Simulation summary

We ran r2SCAN on Cs6Rb2Au2O [C2/m] and found that its Au-site Vzz is -5.54 ×10²¹ V/m² and its Au quadrupolar asymmetry parameter ηQ is 0.09.

When Na3Hg2 [P42/mnm] is calculated with r2SCAN, the Hg-site Vzz is 7.27 ×10²¹ V/m², the Hg quadrupolar asymmetry parameter ηQ is 0.81, the Hg NQCC (absolute value) is 68.1 MHz and the highest NQR transition frequency for Hg is 37.6 MHz.

When conduction electrons in HfRh3B [Pm-3m] is calculated with HSE06 + spin-orbit coupling, the maximum PF/τ at 900 K with a Seebeck coefficient of at least 100 μV/K in magnitude is 19 ×10¹⁰ W/(m K² s).

We ran r2SCAN on the 197Au Mössbauer resonance in MnAuZn3 [Cmcm] and found that its quadrupole splitting (QS) at the Au site is 0.81 mm/s, its Au-site Vzz is 7.66 ×10²¹ V/m² and its Au quadrupolar asymmetry parameter ηQ is 0.09.